DFT results

When the point defect Br(Te) in 1T-CrTe2 (1 in 18) is calculated with DFT-LDA (remark: doubtful: it includes the strain energy of another functional's geometry), the substitution energy E_sub is -1.0 eV.
When an ultrathin sheet of WTe2 is calculated with rSCAN, the electron work function is 4.6 eV.
When a (0001) slab of Co2Fe (about 12 Å thick ({111} on the underlying cubic axes), with Ir for the outermost Co) is calculated with DFT (PBEsol), the net magnetization is 1.2 μB/atom.
When the (100) surface of AuCu2Sn (Ama2) (4.3 Å film) is calculated with DFT (PBE), the calculated electronic band gap is 0.0 eV.